Calculated properties

La3InN (Cmcm, #63) by r²SCAN -> calculated E_g 0.0 eV
CdGa4Sb4Se (R3m) by HSE -> volume 29 A^3/atom
cristobalite-type boron phosphate (I-4, #82) by r²SCAN -> formation enthalpy -2.5 eV atom⁻¹
(1 0 0) PbMgI4 surface (P2/m, #10) by DD-RSH-CAM, as a correction to r2SCAN+rVV10 -> DD-RSH-CAM ionization potential 6.55 eV, electron affinity χ calculated with DD-RSH-CAM 2.79 eV
Ga2GeSe (I-42d, #122), elements: metals by r²SCAN -> lowest antisite pair formation energy 1.16 eV
6H-BaTcO3 by r²SCAN -> volume 14 A^3/atom
Cs2K2TeO5 (P42/mnm), interstitial Si by r²SCAN -> lattice volume expansion due to a single silicon interstitial 52.3 Å³, change in total cell magnetisation on addition of one silicon atom 0.00 Bohr magnetons
Sr2Rh2Sb (C2/c, #15), neutral Sr monovacancy, Sr-rich conditions by r²SCAN -> defect formation enthalpy ΔH_f 2.6 eV
Zn2AlAsS2 (P3m1, #156), neutral S monovacancy, S-rich conditions by r²SCAN -> defect formation enthalpy ΔH_f 3.8 eV
(10-10) CrTi2O6 surface (P-31m, #162) by GGA-PBEsol -> work function Φ 5.8 eV
Ba4HfTi3O12 (I4mm, #107) by HSE -> calculated E_g 3.6 eV
UZr4N5 (I4/m, #87), neutral N monovacancy, N-rich conditions by r²SCAN -> defect formation enthalpy ΔH_f 3.9 eV
(1 0 0) Cu4ZrTe4 surface (P-43m, #215) by r2SCAN+rVV10 -> specific surface energy 0.5 J/m^2
Tm3Pd8Sb4 (Fm-3m) by GGA-PBEsol -> shear modulus 33 GPa, E 92 GPa
Sr2MgWO6 (I4/m), (110) surface by r²SCAN (remark: with the H2O split) -> H2O adsorption energy at a metal or metalloid cation site -1.79 eV
zirconium triselenide (P2_1/m, #11) by QSGW -> calculated E_g 1.0 eV; vs expt.: optical gap 1.2 eV (ZrSe3 type, optical absorption)